{"formula": "reduced-density amorphous InGaZnO4 (ρ = 4.75 g cm⁻³)", "case": "O atom (of a hydroxyl; neighbours Ga at 1.94 Å (which has 4 O), Zn at 2.19 Å (4 O), Zn at 2.21 Å (4 O); H at 0.989 Å; 0.99 Å from the defect) at interstitial H (charge +1; as a hydroxyl; nearest metals Ga at 2.4 Å, Ga at 2.6 Å, Zn at 2.7 Å, Zn at 2.9 Å and In at 3.2 Å)", "xc": "HSE06 on r2SCAN geometries", "remark": "such values missed their lab check; a learned potential made the glass", "C_Q(¹⁷O) [MHz]": -4.56, "electric field gradient asymmetry parameter": 0.82}